DFT results

r2SCAN+rVV10 with HSE06 band edges gives the RuAl(110)/WO3(001) interface an electron barrier of 0.09 eV. r2SCAN with HSE06 band edges gives the ErS/AlGaN2(000-1) interface (remark: this method failed its lab check; 4f levels left out) an electron barrier of 1.64 eV and a hole barrier of 2.55 eV.